Formula	Space group	Theory	Remark	Energy of mixing from SnSiO4 and SnGeO4 in the Cmmm structure [meV/atom]
Sn2SiGeO8	Immm	PBEsol	doubtful: it includes the strain energy of another functional's geometry	2.781